Computed values

According to r²SCAN+rVV10, a free-standing (001) film of 6 cation layers cut from β (C2/m) Ga2O3 (indexed on a 12.2 × 3.0 × 5.8 Å cell, at -2% biaxial strain, bare) (remark: not checked against measurements) has a mean d(M–O_4c) at the surface of 2.05 Å and an average net atomic charge (Bader) of surface oxygen with 4 cation neighbors of -1.30 e.